Computed values

GeS (F-43m) | optB88-vdW | energy of formation -0.14 eV per atom [experiment: GeS (orthorhombic, Pnma): formation enthalpy -69 kJ/mol]
AsBiCa<sub>4</sub> (No. 107), at 2 gigapascals | r²SCAN (remark: doubtful: so small a gap may close between the k-points) | calculated band gap 0.07 eV
Fe<sub>3</sub>Zn (No. 221) | PET-OMat-S (machine-learned potential) | bulk modulus 130 GPa
monoclinic CNa<sub>2</sub>O<sub>3</sub>, (001) in-plane biaxial strain of +2.4% | PBE0@PBE | calculated band gap 6.39 eV
GaTi (No. 129), cell parameters taken from TiAl | LDA (remark: without LO-TO splitting) | top optical phonon 237 cm⁻¹
SnSi3 (P-3m1) | PET-OMat-S (machine-learned potential) | volume 23.9 Å³ per atom
BiSbTe<sub>3</sub>, two-dimensional structure | PBE+D3 | hole mass (harmonic mean over directions) 0.525 m_e
fluorite-type Al<sub>2</sub>Cu (No. 225), (001) in-plane biaxial strain of -1.5% | EAM (force field) (remark: without LO-TO splitting) | top optical phonon 344 cm⁻¹